Simulation summary

## Rh₂P (Fm3̄m), structure optimized with r2SCAN
HSE06 + Boltzmann transport with a constant mean free path results
remark: the same calculation in r2SCAN missed its lab check
ordinary weak-field Hall coefficient at 295 K (negative if electron-like): 2.46 ×10⁻¹⁰ m³/C

## dissociation of adsorbed O₃ into adsorbed O₂ and O on O-precovered Ru(0001) (9.8 O atoms per nm²), slab area 1.02 × 10⁻¹⁴ cm² per cell
harmonic transition-state theory on r²SCAN+rVV10//rev-vdW-DF2 results
remark: the same calculation in rev-vdW-DF2 missed its lab check on clean surfaces' barriers; an adsorbed state may be short-lived; it may split as it lands; no saddle was found on the path
log10 of the forward rate constant in s⁻¹ (200 °C): 13.0
log10 of the forward rate constant in s⁻¹ (300 °C): 13.1
log10 of the forward rate constant in s⁻¹ (400 °C): 13.1

## B2 LuZn
r²SCAN + Boltzmann transport with electron-phonon scattering results
remark: this method missed its lab check
phonon-limited resistivity at 295 K: 20.0 μΩ cm
electron mean free path at 295 K, as ρλ over the phonon-limited resistivity: 5.48 nm

## CH2CH adsorbed on Ir(111)
rev-vdW-DF2 results
remark: some starts fell apart, so it may be short-lived
net Bader charge on the adsorbate: -0.20 e
work function change on adsorption (one adsorbate per 1.03 nm²): -0.40 eV
highest harmonic wavenumber of the adsorbate: 2984 cm-1

## oxygen vacancy near the a-Al₂O₃/a-InGaZn₄O₇ interface, depth in a-InGaZn₄O₇ = 2.2 Å, relative to interface 1
TASK results
remark: one site in one model; the glass itself may hold the carrier; a lower structure may be missing; the same calculation in HSE06 missed its lab check
transition level above valence band of amorphous InGaZn4O7 (+2/0): 0.90 eV

## amorphous 1:3:2 indium-gallium-zinc oxide, Ga atom (with a share of the trapped electrons; neighbours O at 1.87, 1.98 and 1.99 Å; nearest metal Ga at 2.53 Å; 1.4 Å from the defect) at an O vacancy (charge 0; the missing O was bonded to 3 Ga; nearest metals Ga at 1.4 Å, Ga at 1.6 Å, Ga at 3.3 Å, Zn at 3.3 Å and Zn at 3.3 Å)
HSE06 ΔSCF on r²SCAN geometries results
remark: not checked against measurements; a learned potential made the glass
core-level Ga 2p binding-energy shift (relative to its element's mean in the defect-free film): -0.38 eV

## the third transition state in the aqueous cleavage of the Sn-O bond of Sn(CH3)(OH)2-OSn(OH)2CH3 (a cluster model of a tin-oxo resist) by HF, 3 further explicit waters, etchant at 1 mol/L, a path on which the metal first binds the new group; at this point: 3 H transfers
ωB97M-V/SMD//B3LYP-D4 results
Sn-O Wiberg bond order (bond to the leaving group): 0.33
intrinsic atomic orbital charge on the central Sn: 1.88 e
intrinsic atomic orbital charge on the leaving O: -0.84 e

## a-InGaZnO₄ model prepared by cooling at 3 K/ps, O atom (bonded to 1 In, 1 Ga and 1 Zn; 2.75 Å from the defect) at an O vacancy holding two H (charge 0; as two H on metals; the missing O was bonded to 2 In, 1 Ga and 1 Zn; nearest metals Ga at 1.7 Å, Zn at 2.0 Å, In at 2.2 Å, In at 2.6 Å and Zn at 3.3 Å)
HSE06 on r²SCAN geometries results
remark: such values missed their lab check; a learned potential made the glass
quadrupole coupling C_Q of ¹⁷O: 5.75 MHz

## SiCl₃I* → SiCl₃* + I* on the Si-terminated NbSi₂(101̄2) surface
r²SCAN+rVV10//rev-vdW-DF2 results
remark: not checked against measurements
reaction energy (each species adsorbed separately): -1.39 eV

## SiO₂ (amorphous, 4.1 surface OH per nm²), C atom (in C3H8HfN; bonded to 3 H and N) of the adsorbed product of the step O-H* + (O)2Hf(NEtMe)2* → (O)3Hf(NEtMe)* + HNEtMe (earlier: Hf(NEtMe)4 binds at O-H and loses NEtMe as HNEtMe, then the grafted group loses NEtMe as HNEtMe to another O-H), adsorbed at an areal density of 0.69/nm²
HSE06 ΔSCF on r²SCAN+rVV10 geometries results
remark: its lab check passed, but had no case like this; one small patch, and a learned potential made the glass; the surface is metastable, as it has a lower form; the product may have lower forms
core-level C 1s binding energy (from the vacuum level of the adsorbate-free surface, calibrated to one measured line): 291.35 eV

## clean bixbyite Y₂O₃(111) surface, surface Y atom (bonded to 5 O, and to O of the adsorbate; 1.0 Å below the adsorbate-free surface's top heavy atom; one of 3 alike) beside reacted acetic acid (split into C2H3O2 (on Y) and H (on O)), adsorbed at an areal density of 0.52/nm²
PBEsol ΔSCF on r²SCAN+rVV10 geometries results
remark: its lab check passed, but had no case like this; its calibration, in a metal, may not carry over; other products may be lower; less sure for a transition metal in a compound
core-level Y 3d5/2 binding energy (from the vacuum level of the adsorbate-free surface, calibrated to one measured line): 160.94 eV

## IrAl (Pm3̄m), unsupported (110) film with a thickness of 4.02 nm, made, 19-atomic-layer-thick film
r2SCAN results
remark: not checked against measurements
excess energy over the bulk crystal (0 K): 0.082 eV/atom
excess energy per nominal surface area (0 K): 1.97 J/m²

## C-for-Sn substitution in a freestanding 1T-phase SnS₂ monolayer
rev-vdW-DF2 results
remark: such values missed their lab check
transition level above valence band (0/-1): 1.86 eV
transition level below conduction band (0/-1): -0.37 eV
transition level relative to the vacuum level (0/-1): -5.09 eV
transition level above valence band (-1/-2): 2.16 eV
transition level below conduction band (-1/-2): -0.67 eV
transition level relative to the vacuum level (-1/-2): -4.79 eV

## oxygen vacancy near the a-SiO₂/a-InGaZnO₄ interface, at a depth of 2.2 Å in amorphous InGaZnO₄ from interface 1, with 1 Ga, 1 In and 1 Zn nearest neighbors
HSE06 results
remark: one site in one model; the glass itself may hold the carrier; a lower structure may be missing; this method missed its lab check; includes rebonding
mass-weighted displacement ΔQ between the charge states (+2/0): 18.1 amu^½ Å

## diamond cubic Si (Fd-3m), interstitial Fe, charge 0, spin 1, about Td symmetry, nucleus: Si with 4 Si at 2.35 to 2.36 Å, 4.52 Å from the atom with the most spin, mean of 12 alike
HSE06 results
remark: the isotropic part lacks core polarization
principal ²⁹Si hyperfine value (smallest in size): -1.20 MHz
principal ²⁹Si hyperfine value (middle in size): -1.35 MHz
principal ²⁹Si hyperfine value (largest in size): -2.35 MHz

## alpha-As₂Te₃, point defect Hf_As, Wyckoff position 4i, 6-fold coordinated by Te, average bond length 2.87 Å
DD-RSH-CAM results
distance from the Hf atom to its nearest neighbour, Te (charge +1): 2.83 Å
displacement of the Hf atom from the lattice site (charge +1): 0.21 Å

## HfZrO₄ (Pc), point defect Oᵢ, polar orthorhombic phase, Hf and Zr in alternate (001) planes, charge +1, spin 1/2, about C1 symmetry, nucleus: O with 2 Hf at 2.06 to 2.10 Å and 1 Zr at 2.19 Å, 3.4 Å from the atom with the most spin
PBEsol on HSE06 geometries results
remark: this charge is never the stable one
isotropic ¹⁷O hyperfine coupling a: -4.25 MHz
axial ¹⁷O hyperfine coupling b (A∥ = a + 2b): -5.63 MHz
quadrupole coupling eQVzz/h of ¹⁷O: 1.62 MHz
net spin on the atom (in its Voronoi cell): 0.035 electrons

## gas-phase dissociative ionization e⁻ + AlMePh → AlPh + CH3⁺ + 2 e⁻
PBE0-D3(BJ)//ωB97X-D3(BJ) results
remark: not checked against measurements
thermochemical threshold energy at 0 K: 11.97 eV

## the reaction AlHF* → AlF* + H* on Al/Ni-terminated NiAl(110)
RPBE//rev-vdW-DF2 results
activation barrier from the adsorbed reactant: 0.07 eV

## polar orthorhombic (Pca21) Hf0.5Zr0.5O2 with Ca on 9.38% of the cation sites and compensating vacancies on 4.69% of the O sites, stress-free, one quasi-random Zr15Hf14Ca3O61 cell
r²SCAN+rVV10 results
remark: not checked against measurements; a more distorted form of the stress-free polar phase is lower
mean optical permittivity: 4.68

## amorphous Si₂₈B₆P₄O₇₅ (BPSG, 3 B : 2 P : 14 Si), reaction Si-O + NH3 → Si-NH2 + H-O of one molecule with one Si-O bond, attack at the Si of one SiO4 unit, 1.64 Å bond taken as typical, leaving O shared by 2 Si with a bridging angle of 128°
r²SCAN on r²SCAN+rVV10 geometries results
remark: barely checked against measurements; the glass is a bond-switching model; other bonds change too; probably about 0.2 eV too low, to judge by coupled cluster on molecules; includes the molecule's move from another atom, where it may react more easily
activation barrier (from the molecule's lowest state beside the bond): 2.69 eV

## loss of one H atom from adsorbed CH₃CH(CH₃)NCCH₂ to the Ni/Si-terminated NiSi(111) surface, leaving CH₃C(CH₃)NCCH₂* and H*
harmonic transition-state theory on r²SCAN+rVV10//rev-vdW-DF2 results
remark: the same calculation in rev-vdW-DF2 missed its lab check on barriers
log10 of the forward rate constant in s⁻¹ (200 °C): 3.0
log10 of the forward rate constant in s⁻¹ (300 °C): 4.8
log10 of the forward rate constant in s⁻¹ (400 °C): 6.1
log10 of the backward rate constant in s⁻¹ (300 °C, per site at unit coverages): 3.5
log10 of the reaction probability per collision from the gas (300 °C): 0.0

## near-interface V_O, monoclinic HfO₂(001) on amorphous SiO₂, 3.4 Å into the monoclinic HfO2 from interface 1, at a site bonded to 3 Hf, Fermi level at the VBM of monoclinic HfO2, against O2 molecules
HSE06 results
remark: one site in one model; a nearby site is lower; a lower state of another sort isn't counted; not checked against measurements
formation energy (charge +1): 2.38 eV

## reaction Rh(acac)(CO)2(g) + 5 O2(g) → Rh(s) + 7 CO2(g) + 7/2 H2(g), acac: acetylacetonate
ωB97M-V with measured sublimation enthalpies results
remark: this method missed its lab check
reaction enthalpy at 298 K: -21.59 eV

## the aqueous cleavage of the Ga-P bond of Ga(OH)2(H2O)-PH2 (a cluster model of GaP) by HF, 1 further explicit water, etchant at 1 mol/L, a path on which the metal first binds the new group
ωB97M-V/C-PCM//B3LYP-D4 results
remark: this method missed its lab check; includes the metal's uptake of water; the metal may hold too few waters
Gibbs energy of the reactant complex relative to the separated reactants (25 °C): -9.0 kJ/mol
Gibbs energy of the first transition state relative to the separated reactants (Ga-F forms and 2 H transfers, 25 °C): 21.7 kJ/mol
Gibbs energy of the first intermediate relative to the separated reactants (with the bond whole and a new group other than water on the metal, 25 °C): -35.0 kJ/mol
Gibbs energy of the second transition state relative to the separated reactants (3 H transfers, 25 °C): 37.5 kJ/mol
Gibbs energy of the second intermediate relative to the separated reactants (with the bond whole and a new group other than water on the metal, 25 °C): -3.3 kJ/mol
Gibbs energy of the product complex relative to the separated reactants (25 °C): -27.0 kJ/mol

## unimolecular decomposition of CO₂(g) to CO(g) and O(g)
ωB97M-V//ωB97X-D3(BJ) results
remark: not checked against measurements
bond dissociation energy at 0 K: 5.44 eV

## a-SiOₓ (x = 1.5, Si₄₄O₆₆ model), reaction Si-O + HF → Si-F + H-O of one molecule with one Si-O bond, at one typical 1.64 Å bond of the attacked SiO4 unit, leaving O shared by 2 Si with a bond angle of 124°, transition-state values
r²SCAN+rVV10 results
remark: the glass is a bond-switching model; the highest of 2 saddles
imaginary wavenumber with the rest of the glass held still: 720 cm-1
distance from the attacked Si to the leaving O: 1.78 Å
distance from the attacked Si to the molecule's F: 1.98 Å
distance from the molecule's F to the transferred H: 1.23 Å
distance from the leaving O to the transferred H: 1.17 Å

## CaIrSn₂ (Cmcm), r2SCAN-optimized geometry with lattice parameters a < c < b
HSE06 results
product ρλ of resistivity and mean free path (constant mean free path, along a): 15.4 ×10⁻¹⁶ Ω m²
product ρλ of resistivity and mean free path (constant mean free path, along b): 28.8 ×10⁻¹⁶ Ω m²
product ρλ of resistivity and mean free path (constant mean free path, along c): 20.0 ×10⁻¹⁶ Ω m²
product ρλ of resistivity and mean free path (constant mean free path, from the conductivity's mean over directions): 20.0 ×10⁻¹⁶ Ω m²

## GaAs(001)-β2(2×4), clean, reaction H2S(g) → SH* + H* (dissociative adsorption) at the two atoms of one dimer (bare As and bare As), top dimer, 2.55 nm² surface cell
HSE06-D3(BJ)//r²SCAN+rVV10 results
remark: r2SCAN+rVV10 missed its lab check on barriers; the saddle may be that of another motion
activation barrier (from an intermediate): 1.72 eV
transition-state energy (relative to the separated reactants): 0.52 eV
reverse barrier (from an intermediate): 1.12 eV

## reaction cyclo[CH(Si)CHCHCHCH]* → (Cp)* + Si* on Si-terminated tetragonal MoSi2(112)
RPBE//rev-vdW-DF2 results
activation barrier from the adsorbed reactant: 0.27 eV

## isolated neutral Ga–Nb atom pair, classical trajectories on the repulsive branch of the lowest potential curve found, Nb impinging on stationary Ga, laboratory impact energy
scalar-relativistic r²SCAN results
remark: not checked against measurements
nuclear stopping cross section (at 233 eV): 486 eV Å²
nuclear stopping cross section (at 700 eV): 898 eV Å²
nuclear stopping cross section (at 2333 eV): 1630 eV Å²
nuclear stopping cross section (at 6998 eV): 2630 eV Å²

## the reaction CCHCCHO* → CCHO* + CHC* on Mo(321)
RPBE//rev-vdW-DF2 results
remark: not checked against measurements
reaction energy (each species adsorbed separately): -0.54 eV